Computed values

When Cd₃Zn₁₇O₂₀ (Pm, No. 6) is calculated with HSE06 hybrid DFT, the calculated electronic band gap is 2.18 eV.

When rock-salt GaTe (Fm-3m) is calculated with r2SCAN+rVV10, the intraband plasma frequency for a-axis polarisation is 7.77 eV, the b-axis plasma energy ħω_p is 7.77 eV, the c-axis plasma energy ħω_p is 7.77 eV and the largest principal plasma frequency is 7.77 eV.

We ran r2SCAN meta-GGA on Ca₉Pd (P3̄1m, No. 162) and found that its crystal density is 1.94 g/cc, its ΔE vs. competing phases is 12 meV per atom, its cohesive energy (E_coh) is 2.44 eV atom⁻¹ and its DOS at E_F is 1.01 per eV per atom.

When Ni₂SnAs (Pmmn, No. 59) is calculated with r2SCAN meta-GGA, the V/N is 15.4 Å3/atom.

When LiAl₃P₂S₂ (P4̄m2, No. 115) (temperature: 300) is calculated with r2SCAN meta-GGA, the c-axis κ_lat at 300 K from first-principles Boltzmann transport (r²SCAN) is 16.82 W/m·K.

When Cu₂CdSiTeSe₃ (Cm, No. 8) is calculated with r2SCAN+rVV10, the formation energy from the elements is -0.38 eV atom⁻¹.

We ran HSE06 hybrid DFT on Tb₄Fe₂O₉ (P2₁/c, No. 14) (remark: 4f levels left out) and found that its calculated electronic band gap is 4.08 eV.

When ScZr₃Te₄ (P3̄m1, No. 164) is calculated with r2SCAN+rVV10, the crystal density is 7.15 g/cc, the ΔE vs. competing phases is 97 meV per atom, the cohesive energy (E_coh) is 5.08 eV atom⁻¹ and the DOS at E_F is 0.64 per eV per atom.